First-principles data

crystal, space group, case, functional, remark, result
CdInGaGeN4, I-4, -, DFT-PBEsol, -, average electron effective mass 0.08 m_0
Y2Ga2Se, R-3m, "I substituting for Se, 1 in 7", DFT-PBEsol, -, density of states within about 0.4 eV of the Fermi energy 0.255 states/eV per atom
Cu2GaAsSe4, I-42m, "(100)-oriented surface, film 11.4 angstroms in thickness", DFT-PBEsol, -, workfunction 5.46 eV
IrRh2Pt, R-3m, -, PET-OMat-S (machine-learned potential), -, arithmetic mean of the Voigt and Reuss shear moduli 128.7 GPa; Hill-averaged Young's modulus 331.8 GPa; elastic modulus C11 464.9 GPa; elastic modulus C12 179.3 GPa; elastic modulus C13 151.4 GPa; elastic modulus C33 466.8 GPa
YSc3C2S2, P3m1, -, HLE17, -, calculated maximum bandgap in the neighbourhood of the Fermi energy 0.281 eV; calculated HOMO-LUMO energy gap ΔEHL 0.281 eV
Hf3TiAl8, R3m, "Nb_Hf center (next to 12 Al, 1 Hf and 3 Ti), 1/12 substitution", hybrid DFT (HSE06), -, substitutional energy 0.60 eV
Nb8In, I4/mmm, "(110)-oriented surface, film 20.8 angstroms in thickness", DFT-PBEsol, -, calculated band gap Eg 0.00 eV
BeCdSn2As4, I-4, -, hybrid DFT (HSE06), -, calculated direct band gap 0.798 eV
CaMg2Au2, P4/mmm, "neutral V_Mg center, 30-atom cell, μi = μi(pure element)", DFT-PBEsol, -, ΔEf 0.78 eV
HfTi3Al2, P-3m1, -, hybrid DFT (HSE06), -, K0 124 GPa
RbLiRhF6, P312, -, DFT-PBEsol, -, arithmetic mean of the Voigt and Reuss shear moduli 11.26 GPa; Hill-averaged Young's modulus 29.63 GPa; elastic modulus C11 42.15 GPa; elastic modulus C12 19.99 GPa; elastic modulus C13 18.35 GPa; elastic modulus C33 43.87 GPa
ZrCd, P4/nmm, "(110)-oriented surface, film 6.5 angstroms in thickness", DFT (LDA), -, density of states within about 0.2 eV of the Fermi energy 1.373 states/eV per atom
TaFeB4, P6/mmm, "(11-20)-oriented surface, film 7.7 angstroms in thickness", DFT (r2SCAN), "doubtful: the cells may be in different spin or electronic states, so their differences needn't come from the stated change", density of states within about 0.2 eV of the Fermi energy 0.320 states/eV per atom
SrAg2GeS4, I222, -, DFT-PBEsol, without LO-TO splitting, highest phonon wavenumber at q = 0 (without LO–TO splitting) 384 cm⁻¹
BaCuGe3, I4mm, "Sr substituting for Ba, 1 in 5", DFT-PBEsol, -, substitutional energy 0.17 eV
HfZr2S6, -, "Sb_Hf center in a sheet, 1/4 substitution", DFT (LDA), "doubtful: the k-mesh, or the interpolation on it, may be too coarse", total spin moment per cell 0.001 μ_B; maximum atom-resolved spin moment 0.000 μ_B